First-principles data

cubic Nb3Sn was studied in r2SCAN-L, where its DOS within ~0.4 eV of EF equals 1.190 states/eV per atom. Y4PdPtAl2 in Pmm2, orthorhombic (1/1 SL) was studied in LDA, where its DOS within ~0.4 eV of EF equals 0.965 states/eV per atom.